DFT results

Calculations on an ordered monolayer of the alkyne C10H18 (R-C≡CH → RCC* + ½ H2, R = octyl) on clean Pt(111) (4.28 molecules per nm², 2 per cell) with rev-vdW-DF2 (remark: this kind of calculation missed its lab check; such changes were mostly too negative) yield a change in work function on coating of -2.52 eV.